Calculated properties

(10-14)-oriented MgCl2 surface, ligand transfer Cl* + SiI(CH3)3 → I* + SiCl(CH3)3, which hands I to a top Mg atom (originally bonded to 5 Cl), 1.56 nm² surface cell
functional: HSE06-D3(BJ)//r2SCAN+rVV10
remark: r2SCAN+rVV10 missed its lab check on barriers; includes a rearrangement after desorption
overall activation barrier including product desorption (maximum energy increase from any state to a subsequent one): 1.19 eV

O diffusion along the metastable form of the coincidence interface of Mo(110) with two sheets of graphene, cell matching 16:22, misorientation 6.2°, strain on graphene -0.1%/-2.6%
functional: RPBE+D4
remark: the same calculation in r2SCAN missed its lab check; an idealized interface; its electronic state is unsure; its dispersion energy is unsure; the clean interface may be only metastable
energy of substitutional O relative to the lowest-energy O configuration there: 1.17 eV

SiHCl3* → SiHCl2* + Cl* on Co-precovered, Si-terminated CoSi2(111) (5.4 Co/nm²), surface cell area 1.12 nm²
functional: RPBE//rev-vdW-DF2
remark: it may split as it lands; the program warned about an electronic state; DFT didn't follow the whole path; the reactant is unbound in this method, so this means little
activation energy from the adsorbed reactant: 0.24 eV

melt-quenched amorphous InGaZnO4 (quench rate 270 K/ps), O vacancy holding one H (charge 0; as H on metal; the missing O was bonded to 1 In and 3 Zn; nearest metals Zn at 1.9 Å, Zn at 2.1 Å, Zn at 2.3 Å, In at 2.5 Å and Ga at 3.7 Å)
functional: HSE06
remark: not checked against measurements; a learned potential made the glass; the structure isn't a minimum in HSE06
energy measured from the midpoint of the two neighbouring charge states' energies (never thermodynamically stable if positive): 0.74 eV

one O atom on free-standing graphene with a Stone-Thrower-Wales defect
functional: transition-state theory on rev-vdW-DF2 on r2SCAN+rVV10 geometries
remark: not checked against measurements; bonds of the sheet break open; only between two bound sites, not for getting free; rough, by a factor of ten or more; no tunnelling
base-10 logarithm of the through-sheet barrier-crossing rate in s⁻¹ (from the landing position, 25 °C): -25.5
base-10 logarithm of the through-sheet barrier-crossing rate in s⁻¹ (from the landing position, 400 °C): -4.0

monoclinic ZrO2, Li_{Zr} defect, charge -2, spin 1/2, about C1 symmetry, nucleus: O with 2 Zr at 2.17 to 2.23 Å and 1 Li at 2.18 Å, with the most spin
functional: DD-PBE0 on HSE06 geometries
remark: this charge is never the stable one
isotropic ¹⁷O HFCC: -37.8 MHz
electron–nuclear dipolar coupling constant T for ¹⁷O (A∥ = A_iso + 2T): -128 MHz
¹⁷O nuclear quadrupole coupling e²Qq/h: -15.5 MHz
atomic spin population (Voronoi partitioning): 0.884 electrons

α-Ga2O3 (R-3c), Ir_{Ga} defect
functional: DD-RSH-CAM
lowest stable charge state: 0.00 e

Ti3SiC2 (P63/mmc), Sn_{Ti} defect, most favorable crystallographically distinct site
functional: r²SCAN
remark: not checked against measurements
dissolution energy of Sn with elemental bulk Sn and Ti as reference states: 4.91 eV

CuAu-I ordered InGaAs2 (P-4m2), Sn on In's site next to a vacancy of Ga, an ordered alloy, in its lowest form at each charge
functional: DD-r2SCAN
remark: not checked against measurements
defect relaxation volume in charge state -1 at EF = E_VBM: -12.4 Å3
relaxation volume (charge state -1, electron reservoir at the CBM): -28.3 Å3
slope of defect formation energy vs. (001) biaxial tensile strain, charge state -1, Fermi level at VBM: 44 meV/%
strain coefficient of the formation energy (tension positive) for uniaxial loading along [100] of the tetragonal cell with free lateral relaxation, most negative or least positive over orientations, charge -1, Fermi level at EV: 14 meV/%
max ∂E_form/∂ε for uniaxial stress along tetragonal [100], tension positive, maximum taken over orientations, charge state q = -1, εF = VBM: 29 meV/%

Si-Br acid hydrolysis of Si(SiH3)3-Br with H3O⁺ (halogen-etched Si cluster model, aqueous), plus 2 explicit H2O, etchant conc. 1 M, proceeding associatively
functional: B3LYP-D4/C-PCM
remark: this method missed its lab check; rough, as its top isn't a saddle; probably too high, as the hydronium must stay beside the bond
Gibbs free energy at 25 °C of the upper point relative to the lower point (points taken from the ωB97M-V barrier): 94.2 kJ mol⁻¹

silicon-doped α-Ga2O3 (R-3c), 6.25% Ga-site substitution, 2.6×10²¹ cm⁻³, neutral dopants in a periodic supercell, undoped r2SCAN lattice parameters, without SOC
functional: LAK on r2SCAN geometries
remark: the same calculation in HSE06 missed its lab check
free-carrier optical mass for light polarised along c (rigid-band host, equal electron concentration): 0.559 mₑ
optical effective mass perpendicular to the c axis (undoped host, rigid bands, same electron concentration): 0.521 mₑ

an O vacancy near the interface of orthorhombic Hf0.5Zr0.5O2(100) on amorphous Al2O3, 0.0 Å into the amorphous Al2O3 from interface 1
functional: HSE06
remark: one site in one model; the glass itself may hold the carrier; this method missed its lab check
(0/-1) charge transition level above the VBM of orthorhombic Hf0.5Zr0.5O2: 5.29 eV

amorphous InGaZnO_x (In/Ga/Zn molar ratio 2/1/3), Ga atom (bonded to 4 O; 2.07 Å from the defect) at an O vacancy (charge +2; the missing O was bonded to 2 Ga and 2 Zn; nearest metals Ga at 2.1 Å, Zn at 2.2 Å, Zn at 2.4 Å, Ga at 2.4 Å and Zn at 3.2 Å)
functional: HSE06 on r2SCAN geometries
remark: such values missed their lab check; a learned potential made the glass
C_Q(⁷¹Ga): 33.2 MHz

wz-CdSe (P6_3mc) with Ga substituting on 6.25% of the Cd sites, 1.1×10²¹ cm⁻³, periodically repeated neutral impurity, at the pure host's r2SCAN+rVV10 lattice constants, SOC not included
functional: HSE06 on r2SCAN geometries
remark: not checked against measurements; the mass is rough, as the band is strongly mixed
band velocity at EF normalised to the undoped value after correction for band folding by the dopant array: 1.02

amorphous InGaZnO_x (In/Ga/Zn molar ratio 1/4/1), O atom (bonded to 2 In and 1 Ga; 4.00 Å from the defect) at an O vacancy (charge 0; the missing O was bonded to 3 Ga; nearest metals Ga at 2.2 Å, Ga at 2.3 Å, Ga at 2.3 Å, Zn at 2.8 Å and Ga at 3.1 Å)
functional: LAK on r2SCAN geometries
remark: such values missed their lab check; a learned potential made the glass; includes a lasting rearrangement of the glass
C_Q(¹⁷O): 5.00 MHz

hydrogen-terminated germanium (110) with one Ge-H bond per top-layer atom, etch step (*Ge)(*GeH)2Ge(OCH3) + H2O(g) → (*Ge)(*GeH)Ge(OCH3)(OH) + *GeH2 (H2O breaking the Ge-Ge chain bond), 1.36 nm² surface cell
functional: HSE06-D3(BJ)//r2SCAN+rVV10 with a ωB97M-V cluster correction
remark: r2SCAN+rVV10 missed its lab check on barriers
activation barrier relative to the adsorbed reactants: 2.20 eV
relative TS energy (separated reactants = 0): 1.96 eV
Ea,rev: 1.06 eV
effective barrier (largest energy rise from an earlier to a later state along the pathway): 2.20 eV

gaseous CrCp(CO)(NO), name: carbonyl(cyclopentadienyl)(nitrosyl)chromium
functional: G0W0@ωB97X-D3(BJ)//ωB97X-D3(BJ)
remark: not checked against measurements; spin-contaminated
binding energy of the occupied level numbered 25 from the HOMO, degenerate sets counted once: 33.7 eV
binding energy of the occupied level numbered 26 from the HOMO, degenerate sets counted once: 34.6 eV
binding energy of the occupied level numbered 27 from the HOMO, degenerate sets counted once: 35.4 eV

clean RuO2(110), ordered monolayer of the amine C6H7N (R-NH2 → RNH2*, R = phenyl), packing density 2.55 molecules/nm², 1 per supercell
functional: BEEF-vdW on rev-vdW-DF2 geometries
remark: not checked against measurements; r2SCAN+rVV10's magnetism here may be an artefact; without spin, though the layer may be magnetic
reaction energy per molecule relative to the uncoated surface and gas-phase molecules (negative = favorable): -1.73 eV

pristine β-Si3N4(0001), C atom (in C6H14NSi; bonded to H, N and 2 C; one of 2 alike) of reacted SiH3(NiPr2) (split into C6H14NSi (on N and Si), H (on Si) and 2 × H (on N)), adsorbed at a surface density of 0.67 × 10¹⁴ per cm²
functional: PBEsol ΔSCF on r2SCAN+rVV10 geometries
remark: its lab check passed, but had no case like this; the surface is metastable, as it has a lower form; other products may be lower
C 1s core ionization energy (relative to the vacuum level of the surface with no adsorbate, calibrated using one experimental peak): 291.17 eV

hydroxylated α-Al2O3(0001) termination with 15.3 μ-OH/nm², C atom (bonded to 2 H, O and C; one of 5 alike) of intact adsorbed Ta(OEt)5, adsorbed at a surface density of 0.73 × 10¹⁴ per cm²
functional: r2SCAN ΔSCF on r2SCAN+rVV10 geometries
remark: not checked against measurements
core-level C 1s binding-energy shift (relative to C bonded to 2 H, O and C in gaseous Ta(OEt)5): -0.96 eV
initial-state part of the C 1s shift (relative to C bonded to 2 H, O and C in gaseous Ta(OEt)5): -0.13 eV
final-state (screening) part of the C 1s shift (relative to C bonded to 2 H, O and C in gaseous Ta(OEt)5): -0.83 eV

short-circuited Pt(111)/wurtzite AlN(0001)/Pt(111) capacitor, 8 cation planes thick, fcc Pt strained to fit the film, abrupt single-domain model, with 1/3 N removed and 1/3 O added for each outermost cation at its top interface, at the top electrode
functional: PBEsol with a finer k-mesh on r2SCAN+rVV10 geometries
remark: the same calculation in r2SCAN+rVV10 missed its lab check; an electrode reconstructed; includes any change in the interface's bonding
switching-induced shift of the electron injection barrier (P away from minus toward the electrode): 0.66 eV

vacancy-compensated Er-doped ZrO2 in the antipolar Pbca structure, 6.25% Er on cation sites, 1.56% V_O on O sites, Zr30Er2O63 SQS supercell, one configuration, matched to the polar phase's (001) plane at -2% biaxial strain, own lowest-energy orientation
functional: r2SCAN+rVV10
remark: not checked against measurements
total energy relative to the ferroelectric orthorhombic (Pca2_1) film: -39.9 meV per formula unit

ordered Mg0.75Cd0.25Te (P-43m), Mo_{Cd} defect, ordered alloy
functional: HSE06
remark: spin-orbit coupling matters here, and is left out; less sure for a partly filled d or f shell; the host's gap may be too narrow
(+2/+1) double donor level above the valence band: 0.47 eV
(+2/+1) double donor level below the conduction band: 2.28 eV
(+1/0) donor level above the valence band: 1.13 eV
(+1/0) donor level below the conduction band: 1.62 eV
(0/−1) acceptor level above the valence band: 2.12 eV
(0/−1) acceptor level below the conduction band: 0.63 eV

free-standing (011) slab of polar orthorhombic (Pca21) HfO2 with 8 cation layers, P along c, 1 F⁻ added to the P+ surface and 1 H⁺ to the P− surface per 37 Å²
functional: r2SCAN+rVV10
remark: not checked against measurements; the bare film is only metastable
HF adsorption energy per pair of charges placed on the faces, relative to the clean slab (negative if exothermic): -3.737 eV